First-principles data

Within r2SCAN+rVV10 with HSE06 band edges, a Pt(111) coating on LiAlO2(100) is found to have an electron barrier of 3.56 eV.